1. [Cd(OH)(H2O)5]+ in water, oct., spin mult. 1: ωB97M-V/SMD//B3LYP-D4 with no outer waters Cd charge in Knizia's intrinsic atomic orbital scheme 1.57 e, mean q_IAO per H₂O ligand 0.05 e, sum of IAO atomic charges over the OH ligand -0.83 e, intrinsic atomic orbital (IAO) charge of the most positive hydrogen 0.429 e